Simulation summary

Formula; System; Method; ΔZPE‡ relative to the adsorbed pre-reaction complex [eV]; Change in zero-point energy from the separated reactants to the transition state [eV]; Zero-point correction to the adsorption energy of the unreacted molecule [eV]; ZPE contribution to ΔE_rxn (separated products relative to separated reactants) [eV]
(101) surface of α-cristobalite SiO2 with 4.9 Q³ silanols per nm²; "reaction Zr-O-H* + LaCp3 → Zr-O-La(C5H5)2* + CpH (next cycle's ligand exchange; following O-H* + ZrCl4 → O-ZrCl3* + HCl and then O-ZrCl3* + H2O → O-ZrCl2(OH)* + HCl and then O-ZrCl2(OH)* + H2O → O-ZrCl(OH)2* + HCl and then O-ZrCl(OH)2* + H2O → O-Zr(OH)3* + HCl; the grafted Zr is bonded to one O and one OH of the surface), calculated in a cell of 1.63 square nanometers"; r2SCAN+rVV10; -0.13; -0.08; 0.05; 0.02